First-principles data

[WC] Ti3GaC2 MAX phase: formation energy from the elements = -0.9 eV atom⁻¹
[PET-MAD-S 1.6 (machine-learned potential)] Sr6S5Se (C2/m): bulk elastic modulus = 52 GPa
[BLYP] Mg3BeTe4 (P-43m): lowest Γ-point phonon frequency excluding acoustic modes (imaginary reported as negative) = 65.05 1/cm
[DFT (LDA)] MgHgTeSe (Cm): volume = 30 Å³/atom
[DFT-r2SCAN] MgCdHg2S4 (Cm): calculated density = 5.535 g/cc, average nearest-neighbor distance = 2.506 Å, a-axis lattice constant = 13.66 Å, unit cell dimension b = 4.146 Å, unit-cell edge length c = 7.167 Å, β (conventional cell) = 100.1 degrees
[DFT-PBEsol] Hf3ScP4 (P3m1): formation energy from the elements = -1.4 eV atom⁻¹
[HSE12s] Sc6AlN7 (Immm), biaxially strained by +1.6% in the (001) plane, cell otherwise fixed: calculated VBM–CBM gap = 1.3 eV
[DFT-HSE06] SrCaAl (P4/nmm): lowest Γ-point phonon frequency excluding acoustic modes (imaginary reported as negative) = 74.27 1/cm